Simulation summary

Compound  Space group  System  Theory  Calculated band gap [eV]
ZrRhAu(110) slab  I4mm  film thickness 12.1 Å  HISS  0.00
BaAg2(11-20) slab  P6/mmm  film thickness 9.6 Å  optB88-vdW  0.00
SrCoN2  Cmce  -  optPBE-vdW  0.00
BiIn3S6(010) slab  P2_1/m  film thickness 5.8 Å  r2SCAN meta-GGA  0.91